At the r2SCAN+rVV10 level, the reaction C3H9Si* + H2 → C3H10Si + H* at a full inhibitor layer of (diethylamino)trimethylsilane (bound by SiMe3(NEt2) + H* → SiC3H9* + C4H11N; 2.8 per nm²) on amorphous SiO2 with 4.1 OH per nm² (1.45 nm² cell) (remark: one patch of a glass that a learned potential made; the slab has a lower form) shows a Bader charge of the reacting O atom at the transition state of -1.55 e and a Bader charge of the reacting Si atom at the transition state of 2.95 e.